Computed values

monoclinic In₃AlN₄ (space group Cm), +1.5% biaxial strain parallel to (001) by TPSS → energy relative to the unstrained cell 4.007 meV/atom, mean in-plane stress, positive in tension 3.195 GPa
orthorhombic Th₂CeO₆ (space group Immm), uniaxial [001] strain of +1.6%, laterally clamped by DFT (PBEsol) → energy relative to the unstrained cell 3.363 meV/atom, uniaxial stress, positive in tension 4.719 GPa
monoclinic Tl₂Y₂S₃O (space group Pm), +1% biaxial strain parallel to (001) by PET-MAD-S 1.6 (machine-learned potential) → energy relative to the unstrained cell 1.631 meV/atom, mean in-plane stress, positive in tension 1.088 GPa
sodium sulfate-V, +1.5% biaxial strain parallel to (001) by PET-OMAD-S (machine-learned potential) → energy relative to the unstrained cell 1.490 meV/atom, mean in-plane stress, positive in tension 1.169 GPa
orthorhombic WMo (space group Ama2), uniaxial [010] strain of +2.4%, laterally clamped by PET-OMat-S (machine-learned potential) → energy relative to the unstrained cell 10.92 meV/atom, uniaxial stress, positive in tension 8.760 GPa
trigonal InAlN₂ (space group P3m1), (0001) in-plane biaxial strain of +1%, no out-of-plane cell relaxation by revPBE → energy relative to the unstrained cell 2.621 meV/atom, mean in-plane stress, positive in tension 2.989 GPa
orthorhombic Sn₂S₃Se (space group Pmc2₁), uniaxially strained by +1% along [010] by PBE+D3(BJ) → energy relative to the unstrained cell 0.753 meV/atom, uniaxial stress, positive in tension 1.054 GPa
trigonal Ga₃AlN₄ (space group P3m1), strained +1.2% in shear between [0001] and [11̄00] by GFN1-xTB (tight binding) → energy relative to the unstrained cell 0.240 meV/atom, shear stress 0.500 GPa
Mo6PtAl (space group Pm-3), +1% uniaxial strain along [001] by EAM (force field) → energy relative to the unstrained cell 1.651 meV/atom, uniaxial stress, positive in tension 3.255 GPa
gamma-germanium nitride (space group Fd3̄m), (001) in-plane biaxial strain of +1.5%, no out-of-plane cell relaxation by PBE+D3(BJ) → energy relative to the unstrained cell 7.083 meV/atom, mean in-plane stress, positive in tension 7.300 GPa
KCuH3 (space group I4/mcm), +3% biaxial strain in the (001) plane by DFT (PBE) → energy relative to the unstrained cell 2.531 meV/atom, mean in-plane stress, positive in tension 1.260 GPa
trigonal In₄TeSeS₂ (space group P3m1), +1.5% biaxial strain parallel to (0001) by PET-MAD-S 1.6+D3(BJ) (machine-learned potential) → energy relative to the unstrained cell 3.182 meV/atom, mean in-plane stress, positive in tension 1.137 GPa